- (2×1) Ge(100) with one fluorine atom chemisorbed on each atom of the surface dimers, etch step Br2(g) → Br (on a further Ge and a further Ge) + Br (on the site's own Ge), with the surface's Ge-Ge parted, and Ge-F formed (the first reaction of Br2 near the Ge-Ge back bond of (*Ge)2GeF2; once the site has reacted with 1 F2), 1.28 nm² supercell: transition-state theory on HSE06-D3(BJ)//r2SCAN+rVV10 (remark: r2SCAN+rVV10 missed its lab check on barriers; another bond may react more easily) base-10 logarithm of the reaction rate in s⁻¹ per unoccupied site, starting from the gaseous reactant at 1 Torr and 25 °C -5.1, base-10 logarithm of the reaction rate in s⁻¹ per unoccupied site, starting from the gaseous reactant at 1 Torr and 250 °C -2.2, base-10 logarithm of the reaction rate in s⁻¹ per unoccupied site, starting from the gaseous reactant at 1 Torr and 600 °C -0.5, common logarithm of the rate coefficient in s⁻¹ for crossing the barrier from the adsorbed state at 25 °C 1.3, common logarithm of the rate coefficient in s⁻¹ for crossing the barrier from the adsorbed state at 250 °C 5.9, common logarithm of the rate coefficient in s⁻¹ for crossing the barrier from the adsorbed state at 600 °C 8.3
- α-cristobalite SiO2(101) with 4.9 single silanols per nm², reaction O-Mn(iPr-amd)* + H2O → O-Mn(OH)* + HiPr-amd (co-reactant's ligand exchange; following O-H* + Mn(iPr-amd)2 → O-Mn(iPr-amd)* + HiPr-amd; the grafted Mn is bonded to one O and one OH of the surface; iPr-amd = N,N'-diisopropylacetamidinato), 1.63 nm² cell: transition-state theory on RPBE//r2SCAN+rVV10 (remark: r2SCAN+rVV10 missed its lab check on barriers; a higher saddle may lie on the way; a lower path may exist; the saddle may be that of another motion) log₁₀ of the rate of crossing the barrier from the gas, per free site, in s⁻¹, at p = 1 Torr and T = 100 °C 2.2, log₁₀ of the rate of crossing the barrier from the gas, per free site, in s⁻¹, at p = 1 Torr and T = 200 °C 2.5, log₁₀ of the rate of crossing the barrier from the gas, per free site, in s⁻¹, at p = 1 Torr and T = 300 °C 2.6, log₁₀ of the rate of crossing the barrier from the gas, per free site, in s⁻¹, at p = 1 Torr and T = 400 °C 2.8, log10 of the rate coefficient in s⁻¹ for crossing the barrier out of the adsorbed state at 100 °C 10.0, log10 of the rate coefficient in s⁻¹ for crossing the barrier out of the adsorbed state at 200 °C 11.0